DFT results

DFT-r2SCAN run on ordered Hf0.5Zr0.5Mn2 [R3m, No. 160] finished: average volume per atom = 16.1 Å3/atom